Q: What does r2SCAN+rVV10 give for Bi16 O25 in I-42m?
A: The E<sub>f</sub> is -1.3 eV atom⁻¹.